Computed values

At the ωB97X-D3(BJ) level, gaseous AlMe (name: methylaluminium) shows a Al-C distance of 1.986 Å. According to ωB97X-D3(BJ), an intermediate of the gas-phase ligand exchange Ru(CH3)Cp(CO)2 + AlH3 → RuH(CH3)(CO)2 + AlH2Cp (in the singlet state, with the new bonds and those yet to be cleaved) has a Al-C distance (bond that the reaction forms) of 2.02 Å and a Al-C Mayer bond order (bond that the reaction forms) of 1.07.